Simulation summary

r²SCAN+rVV10 run on Cr(110)/RbAu(110) (remark: this method failed a lab check: work of separation) finished: work per unit area to separate the interface into two free surfaces = 1.60 J m⁻²
r²SCAN+rVV10 run on ThN(111)/Al4C3(0001) (remark: this method failed a lab check: work of separation) finished: work per unit area to separate the interface into two free surfaces = 1.45 J m⁻²
r²SCAN+rVV10 run on GaSb(100)/SrS2(001) finished: work per unit area to separate the interface into two free surfaces = 1.72 J m⁻², shortest interatomic distance across the interface = 2.33 Å, interfacial dipole shift = -0.86 eV
r²SCAN+rVV10 run on I4/mmm Pt2Si(101) on Cmcm CrB(010) finished: work per unit area to separate the interface into two free surfaces = 3.56 J m⁻², shortest interatomic distance across the interface = 2.21 Å, contact potential difference Φ(Pt2Si) − Φ(CrB) = 0.76 eV